Computed values

NiLaO$_6$Br [P312, No. 149] | CHGNet 0.3.0 (machine-learned potential) (remark: not the ground state) | bulk modulus 129 GPa